Simulation summary

With PET-OMAD-S+D3(BJ) (machine-learned potential), we obtain for tetragonal Ti2SiN4 (I-42d) a polycrystalline shear modulus in the Voigt-Reuss-Hill approximation of 78.50 GPa, an aggregate Young's modulus Y (VRH) of 203.8 GPa, a single-crystal elastic constant C11 of 264.7 GPa, a single-crystal elastic constant C12 of 150.9 GPa, a single-crystal elastic constant C13 of 103.5 GPa and a single-crystal elastic constant C33 of 270.4 GPa. Calculations on trigonal NiZn2O3 (P-3m1) (cell parameters taken from Mn2NiO3) with PET-OMat-S (machine-learned potential) yield a polycrystalline shear modulus in the Voigt-Reuss-Hill approximation of 40.95 GPa, an aggregate Young's modulus Y (VRH) of 109.8 GPa, a single-crystal elastic constant C11 of 204.2 GPa, a single-crystal elastic constant C12 of 81.70 GPa, a single-crystal elastic constant C13 of 58.98 GPa and a single-crystal elastic constant C33 of 222.9 GPa. Calculations on tetragonal ordered InP0.5As0.5 (P-4m2) with GFN1-xTB (tight binding) yield a polycrystalline shear modulus in the Voigt-Reuss-Hill approximation of 18.89 GPa, an aggregate Young's modulus Y (VRH) of 51.31 GPa, a single-crystal elastic constant C11 of 90.81 GPa, a single-crystal elastic constant C12 of 39.19 GPa, a single-crystal elastic constant C13 of 51.43 GPa and a single-crystal elastic constant C33 of 77.12 GPa. With PET-OMat-S (machine-learned potential), we obtain for cubic Co4NbTi (F-43m) a polycrystalline shear modulus in the Voigt-Reuss-Hill approximation of 105.0 GPa, an aggregate Young's modulus Y (VRH) of 267.2 GPa, a single-crystal elastic constant C11 of 310.8 GPa, a single-crystal elastic constant C12 of 138.4 GPa and a single-crystal elastic constant C44 of 119.8 GPa. With SevenNet-0 (machine-learned potential), we obtain for Sr3PbF8 (Pm-3m) a polycrystalline shear modulus in the Voigt-Reuss-Hill approximation of 28.41 GPa, an aggregate Young's modulus Y (VRH) of 74.10 GPa, a single-crystal elastic constant C11 of 107.9 GPa, a single-crystal elastic constant C12 of 40.64 GPa, a single-crystal elastic constant C44 of 25.38 GPa and a Poisson's ratio from the Hill-averaged bulk and shear moduli of 0.304. With PET-OMat-S (machine-learned potential), we obtain for monoclinic Pt2Ni3PdSi2 (Pm) a polycrystalline shear modulus in the Voigt-Reuss-Hill approximation of 49.25 GPa and an aggregate Young's modulus Y (VRH) of 136.1 GPa. With PET-OMAD-S (machine-learned potential), we obtain for alpha-tungsten trioxide (P4/nmm) a polycrystalline shear modulus in the Voigt-Reuss-Hill approximation of 94.73 GPa, an aggregate Young's modulus Y (VRH) of 240.3 GPa, a relative energy vs. the P6/mmm polymorph of -20.18 meV atom⁻¹, a Poisson's ratio from the Hill-averaged bulk and shear moduli of 0.268, an isotropic aggregate VP of 6.577 km/s and an aggregate shear-wave velocity VS of 3.700 km/s. With PET-OMat-S (machine-learned potential), we obtain for hexagonal Ir5B4 (P6_3/mmc) a polycrystalline shear modulus in the Voigt-Reuss-Hill approximation of 102.6 GPa, an aggregate Young's modulus Y (VRH) of 275.8 GPa, a single-crystal elastic constant C11 of 420.5 GPa, a single-crystal elastic constant C12 of 275.1 GPa, a single-crystal elastic constant C13 of 236.7 GPa and a single-crystal elastic constant C33 of 340.3 GPa. Calculations on trigonal ordered Ga0.5Al0.5N (P3m1) with PET-OMat-S (machine-learned potential) yield a polycrystalline shear modulus in the Voigt-Reuss-Hill approximation of 117.5 GPa, an aggregate Young's modulus Y (VRH) of 289.4 GPa, a relative energy vs. the Pmn21 polymorph of 3.16 meV atom⁻¹, a Poisson's ratio from the Hill-averaged bulk and shear moduli of 0.232, a hardness (Vickers, empirical estimate) of 17.74 GPa and an isotropic aggregate VP of 8.523 km/s. Calculations on rhombohedral GaInSeTe (R3m) with PBE+D4 (remark: doubtful) yield a polycrystalline shear modulus in the Voigt-Reuss-Hill approximation of 16.74 GPa, an aggregate Young's modulus Y (VRH) of 42.37 GPa, a single-crystal elastic constant C11 of 66.62 GPa, a single-crystal elastic constant C12 of 20.13 GPa, a single-crystal elastic constant C13 of 14.25 GPa and a single-crystal elastic constant C33 of 46.07 GPa. Calculations on TiV2Si6 (C222) with PET-OMAD-S (machine-learned potential) yield a polycrystalline shear modulus in the Voigt-Reuss-Hill approximation of 121.6 GPa, an aggregate Young's modulus Y (VRH) of 291.5 GPa, a Poisson's ratio from the Hill-averaged bulk and shear moduli of 0.199, an isotropic aggregate VP of 8.425 km/s, an aggregate shear-wave velocity VS of 5.165 km/s and an elastic Debye temperature θD of 724.1 K. Calculations on BeMg2S2Se (P3m1) with MACE-MPA-0 (machine-learned potential) yield a polycrystalline shear modulus in the Voigt-Reuss-Hill approximation of 14.84 GPa, an aggregate Young's modulus Y (VRH) of 40.84 GPa, a single-crystal elastic constant C11 of 74.46 GPa, a single-crystal elastic constant C12 of 44.89 GPa, a single-crystal elastic constant C13 of 36.78 GPa and a single-crystal elastic constant C33 of 115.8 GPa. With EAM (force field), we obtain for tetragonal NiCoFe2 (P4/mmm) a polycrystalline shear modulus in the Voigt-Reuss-Hill approximation of 54.23 GPa, an aggregate Young's modulus Y (VRH) of 145.9 GPa, a single-crystal elastic constant C11 of 177.3 GPa, a single-crystal elastic constant C12 of 145.8 GPa, a single-crystal elastic constant C13 of 146.4 GPa and a single-crystal elastic constant C33 of 177.9 GPa. Calculations on tetragonal PbHfBa2O6 (P4/mmm) with MACE-MPA-0 (machine-learned potential) yield a polycrystalline shear modulus in the Voigt-Reuss-Hill approximation of 73.11 GPa, an aggregate Young's modulus Y (VRH) of 185.1 GPa, a single-crystal elastic constant C11 of 228.7 GPa, a single-crystal elastic constant C12 of 89.56 GPa, a single-crystal elastic constant C13 of 75.45 GPa and a single-crystal elastic constant C33 of 249.3 GPa. With GFN1-xTB (tight binding), we obtain for InGa2P3 (P3m1) a polycrystalline shear modulus in the Voigt-Reuss-Hill approximation of 34.84 GPa, an aggregate Young's modulus Y (VRH) of 89.84 GPa, a single-crystal elastic constant C11 of 120.4 GPa, a single-crystal elastic constant C12 of 46.56 GPa, a single-crystal elastic constant C13 of 42.01 GPa and a single-crystal elastic constant C33 of 138.6 GPa. Calculations on trigonal Mg3HgS3Se (P3m1) (cell parameters taken from HgCd3S3Se) with r²SCAN yield a polycrystalline shear modulus in the Voigt-Reuss-Hill approximation of 19.99 GPa, an aggregate Young's modulus Y (VRH) of 51.16 GPa, a single-crystal elastic constant C11 of 66.90 GPa, a single-crystal elastic constant C12 of 27.80 GPa and a single-crystal elastic constant C13 of 20.83 GPa. Calculations on orthorhombic Ni4PtFeMn2 (Pmm2) with PET-OMat-S (machine-learned potential) yield a polycrystalline shear modulus in the Voigt-Reuss-Hill approximation of 74.92 GPa, an aggregate Young's modulus Y (VRH) of 188.9 GPa, a Poisson's ratio from the Hill-averaged bulk and shear moduli of 0.261, an isotropic aggregate VP of 4.746 km/s, an aggregate shear-wave velocity VS of 2.699 km/s and an elastic Debye temperature θD of 389.9 K. With MACE-MPA-0 (machine-learned potential), we obtain for orthorhombic Al6Cu5Ag (Pmmm) a polycrystalline shear modulus in the Voigt-Reuss-Hill approximation of 24.27 GPa, an aggregate Young's modulus Y (VRH) of 67.69 GPa, a Poisson's ratio from the Hill-averaged bulk and shear moduli of 0.394, an isotropic aggregate VP of 4.888 km/s, an aggregate shear-wave velocity VS of 2.042 km/s and an elastic Debye temperature θD of 285.6 K. Calculations on trigonal AgLaOTe (P3m1) with SevenNet-l3i5+D3(BJ) (machine-learned potential) yield a polycrystalline shear modulus in the Voigt-Reuss-Hill approximation of 10.05 GPa, an aggregate Young's modulus Y (VRH) of 28.54 GPa, a single-crystal elastic constant C11 of 71.95 GPa, a single-crystal elastic constant C12 of 59.73 GPa, a single-crystal elastic constant C13 of 36.34 GPa and a single-crystal elastic constant C33 of 134.2 GPa. With MACE-MPA-0+D3(BJ) (machine-learned potential), we obtain for tetragonal ordered Ga0.8Al0.2Sb (I-4m2) a polycrystalline shear modulus in the Voigt-Reuss-Hill approximation of 25.79 GPa, an aggregate Young's modulus Y (VRH) of 67.03 GPa, a single-crystal elastic constant C11 of 98.70 GPa, a single-crystal elastic constant C12 of 23.22 GPa, a single-crystal elastic constant C13 of 45.84 GPa and a single-crystal elastic constant C33 of 74.96 GPa. Calculations on tetragonal MoReO6 (P4/mnc) with MACE-MPA-0 (machine-learned potential) yield a polycrystalline shear modulus in the Voigt-Reuss-Hill approximation of 103.6 GPa, an aggregate Young's modulus Y (VRH) of 264.3 GPa, a frequency of the highest optical mode at Γ in the computed cell of 937.6 cm⁻¹, a Poisson's ratio from the Hill-averaged bulk and shear moduli of 0.275, an isotropic aggregate VP of 7.705 km/s and an aggregate shear-wave velocity VS of 4.292 km/s. Calculations on Cd2AsBr (P3m1) with SevenNet-0 (machine-learned potential) yield a polycrystalline shear modulus in the Voigt-Reuss-Hill approximation of 3.97 GPa, an aggregate Young's modulus Y (VRH) of 10.71 GPa, a single-crystal elastic constant C11 of 44.55 GPa, a single-crystal elastic constant C12 of 29.10 GPa, a single-crystal elastic constant C13 of 9.67 GPa and a single-crystal elastic constant C33 of 4.21 GPa. With PET-OMAD-S (machine-learned potential), we obtain for orthorhombic Mo5WNb (Fmm2) a polycrystalline shear modulus in the Voigt-Reuss-Hill approximation of 89.17 GPa, an aggregate Young's modulus Y (VRH) of 238.7 GPa, a Poisson's ratio from the Hill-averaged bulk and shear moduli of 0.339, an isotropic aggregate VP of 5.649 km/s, an aggregate shear-wave velocity VS of 2.790 km/s and an elastic Debye temperature θD of 372.6 K. Calculations on rhombohedral In2TeP (R-3m) with SevenNet-0 (machine-learned potential) yield a polycrystalline shear modulus in the Voigt-Reuss-Hill approximation of 22.71 GPa, an aggregate Young's modulus Y (VRH) of 58.44 GPa, a single-crystal elastic constant C11 of 76.52 GPa, a single-crystal elastic constant C12 of 28.09 GPa, a single-crystal elastic constant C13 of 32.26 GPa and a single-crystal elastic constant C33 of 72.40 GPa.